Computed values

Calculations on Pt3NiGe2Si2 [Pm] (-1.5% biaxial strain in the (001) plane) with GGA-PBEsol yield a d_max from Pt to its first coordination shell of 2.970 Å and an out-of-plane strain normal to (001) of 1.722 %.
With DFT-LDA, we obtain for PbSi3CGe3 [Pmm2] (biaxially strained by +2% in the (100) plane) a density of states within about 0.2 eV of the Fermi energy of 0.211 states/eV per atom.